YNi6Ge4 (yttrium nickel germanide) (space group R-3m), (10-14)-oriented surface
functional: r²SCAN
surface energy per unit area: 1.06 J m⁻²

K6MgO4 (potassium magnesium oxide) (space group P63mc), (10-10)-oriented surface
functional: r²SCAN
surface energy per unit area: 0.31 J m⁻²

B32 LiIn(110) slab
functional: PBEsol
surface energy per unit area: 0.57 J m⁻²

ordered Mg0.8Cd0.2Se(100) slab (space group Cmc21)
functional: r²SCAN+rVV10
surface energy per unit area: 0.57 J m⁻²